First-principles data

DFT-r2SCAN run on Th2PaO6 in I4/mmm finished: atomic volume = 14.3 A^3/atom
DFT-r2SCAN run on Hf1 Li2 Mg1 O4 in I-4m2, no. 119 finished: ρ = 5.95 g/cm^3, E_hull (compound itself excluded from the hull) = 13 meV/atom, atomisation energy per atom = 5.81 eV per atom
DFT-PBE run on Li1 Rb1 Sn2 in Fd-3m, no. 227 finished: ρ = 3.73 g/cm^3, E_hull (compound itself excluded from the hull) = 38 meV/atom, atomisation energy per atom = 2.45 eV per atom
r2SCAN+rVV10 run on Ca6 Rh1 in R-3, no. 148 finished: E_f = -0.15 eV per atom